DFT results

CrF5Li2O (No. 8), constrained to the Li2MoOF5 lattice
functional: r²SCAN
mean nearest-neighbour (NN) spacing: 1.805 Å
average distance from the Cr site to the atoms in its nearest-neighbour shell: 1.557 Å

SiC (silicon carbide) (No. 12)
functional: TPSS
calculated direct band gap: 1.090 eV
measured: SiC (cubic, F-43m): smallest direct gap = 6.0 eV (300 K)

CuSbSe2 (copper antimony diselenide) (No. 62), constrained to the CuSbS2 lattice
functional: HSE06
calculated band gap: 0.94 eV
measured: unstrained CuSbSe2 (Pnma): band gap = 1.09 eV (approximate value)

Ba2LaTaO6 (R-3), -3% biaxial strain in the (0001) plane, other dimensions held
functional: LDA
calculated direct band gap: 3.829 eV

AsGa2InSb2 (No. 44), uniaxial ε_[001] = +4.5%, ε⊥ = 0
functional: PET-MAD-S 1.6 (machine-learned potential)
wavenumber of the lowest-lying optical phonon at the Brillouin zone centre (negative if imaginary): 52.34 1/cm

In4N2PAs (I-4)
functional: HSEsol
calculated band gap: 0.41 eV

Mo3W3Pt2 (R32)
functional: PBEsol
atomic volume: 15.4 Å³/atom

Sc2IrAg (Fm-3m)
functional: SCAN+rVV10
ΔEf: -0.80 eV/atom

CoIn2Sn (No. 194)
functional: PBEsol
wavenumber of the lowest-lying optical phonon at the Brillouin zone centre (negative if imaginary): 44.35 1/cm

MoS3TeV (No. 156)
functional: r²SCAN+D3(BJ)
second-order elastic constant C13: 9.92 GPa
second-order elastic constant C33: 54.90 GPa
second-order elastic constant C44: 13.50 GPa
largest single-site spin moment (m_max): 0.862 μB
ν_VRH: 0.244

CoW (No. 51), biaxially strained by -0.75% in the (001) plane
functional: PET-MAD-S 1.6 (machine-learned potential)
remark: without LO-TO splitting
highest phonon wavenumber at q = 0 (without LO–TO splitting): 270 1/cm

CuRuTi4 (No. 123)
functional: PBEsol
resistivity ρ at 300 K: 21.5 micro-ohm cm

N (nitrogen) (No. 136), P = 2 GPa
functional: HSE06+D3
remark: doubtful: two programs disagree under rVV10
atomic volume: 16.6 Å³/atom

Cd2HgMgS4 (No. 6)
functional: r²SCAN
static dielectric constant: 10.1

Ca2IrN2Rh (No. 47)
functional: vdW-DF
wavenumber of the lowest-lying optical phonon at the Brillouin zone centre (negative if imaginary): 71.95 1/cm

SbInO3 (R3c)
functional: r²SCAN50
remark: doubtful
calculated band gap: 7.69 eV

hcp Ru (P63/mmc), +3% uniaxial strain along [11-20], other dimensions held
functional: HSE06
remark: without LO-TO splitting
highest phonon wavenumber at q = 0 (without LO–TO splitting): 249 1/cm

AlIn3N3P (No. 156)
functional: r²SCAN
remark: doubtful
resistivity ρ at 300 K: 62.4 micro-ohm cm

CoTe5 (No. 10), P = 3 GPa
functional: HISS
calculated band gap: 0.00 eV

ordered Al0.5In0.5Te (No. 23)
functional: r²SCAN
remark: doubtful: the cell and its end members may not have kept one structure
energy relative to the composition-weighted average of InTe and AlTe in their I4/mcm forms: 9.696 meV per atom

tetragonal O3SnTi
functional: r²SCAN
remark: doubtful: two programs disagree under PBEsol
unit-cell parameter c: 4.578 Å

Cu2MgSeSiTe3 (No. 8)
functional: DD-r²SCANH
calculated direct band gap: 1.761 eV

OF2 (oxygen difluoride) (No. 141), P = 2 GPa
functional: LDA
calculated band gap: 2.76 eV

ilmenite-type nickel titanate, uniaxial strain ∥ [0001]: -0.5%
functional: r²SCAN
remark: not the ground state
wavenumber of the lowest-lying optical phonon at the Brillouin zone centre (negative if imaginary): 196.0 1/cm